Calculations on Al₃BIn₂N₆ in P1 with PET-OMat-S (machine-learned potential) yield a bulk modulus B of 183 GPa.

Calculations on AlInO₃ in P1 with PBE yield a calculated largest E_g near the Fermi energy of 1.632 eV and a calculated highest occupied to lowest unoccupied eigenvalue gap of 1.632 eV.

With r²SCAN, we obtain for mercury at the cadmium position in CdGa₂GeN₄ in I4̄ ((001)-oriented, in-plane biaxial strain of +1.5%, 1 of 4 sites doped) (remark: doubtful: it includes the strain energy of another functional's geometry) an energy of substitution of 1.5 eV.

With r²SCAN, we obtain for a (11-20) film of ZrWC2 (about 9 Å thick (on the ordered crystal's own axes), with Ti for the outermost W) a net spin moment of 0.0 μ_B/atom.

Calculations on the (101) tetragonal As₂BaNi₂ surface in I4/mmm (t_film = 3.8 Å) with PBEsol yield a surface energy per unit area of 0.8 J m⁻².

Calculations on nitrogen at the oxygen position (next to 1 Sc and 2 Ta) in O₄ScTa in I4̄m2 (substitution level 1/20) with PBEsol yield a unit cell dimension a of 3.935 Å, a unit-cell edge length c of 10.17 Å, an average nearest-neighbor distance at the 3-coordinate dopant site of 2.110 Å and a lattice volume change on a per-atom basis of 0.526 %.

With PBE, we obtain for Co₃Cu in P6̄m2 a unit cell dimension a of 2.500 Å and a unit-cell edge length c of 8.232 Å.

Calculations on the (112̄0) B₂NP surface in P3m1 (t_film = 5.8 Å) with HSE06@PBE yield an ionization energy of 5.7 eV.